Computed values

orthorhombic PbSnSi₂Ge₄ (Fmm2) was studied in DFT-LDA (remark: doubtful: it includes the strain energy of another functional's geometry), where its ΔE_mix vs. Pmm2 SnSiGe₂ and Pmm2 PbSiGe₂ equals 1.092 meV/atom.